formula & case & functional & remark & Nb-Cl distance in the transition state (breaking bond) [Å] & Cl-H distance in the transition state (forming bond) [Å] & magnitude of the transition state's imaginary frequency (rigid slab) [cm-1] & net Bader charge on the adsorbate in the transition state [e] & zero-point correction to the forward barrier [eV] \\
\hline
step Nb(CH$_{3}$)$_{3}$Cl$_{2}$* + H* → Nb(CH$_{3}$)$_{3}$Cl* + HCl* on Si-terminated NbSi$_{2}$(10$\bar{1}$2) at a pre-existing H coverage of 9.8 per nm² & slab area 1.53 × 10⁻¹⁴ cm² per cell & rev-vdW-DF2 & the layer rearranges into a higher form than its reference, and a lower one may exist; the barrier may be too low, as DFT didn't follow the whole path; DFT didn't follow the whole path & 2.77 & 1.40 & 21 & -0.78 & -0.04 \\